According to PET-OMAD-S (machine-learned potential), CaZrP [P4/nmm, #129] has a formation energy from the elements of -1.01 eV/atom.
According to MACE-MPA-0 (machine-learned potential), Pd3S2 [R32] has a formation energy from the elements of -0.17 eV/atom.
According to r²SCAN+D4, InGa2AsSb2 [Imm2] has a formation energy from the elements of -0.27 eV/atom.
At the DFT-r2SCAN level, La3In2Ge [P-3m1] shows a formation energy from the elements of -0.69 eV/atom.
At the DFT-PBEsol level, LaCo2As2 [I4/mmm, #139] shows a formation energy from the elements of -0.79 eV/atom.
According to DFT-r2SCAN, Hf4Cu3AgGe8 [I-42m, #121] has a formation energy from the elements of -0.37 eV/atom.
According to DFT-HSE06, NbW3Mo2 [Imma] (remark: doubtful: it includes the strain energy of another functional's geometry) has a formation energy from the elements of -0.07 eV/atom.
According to DFT-HSE06, Ti5N [C2/c, #15] (remark: doubtful: it includes the strain energy of another functional's geometry) has a formation energy from the elements of -0.72 eV/atom.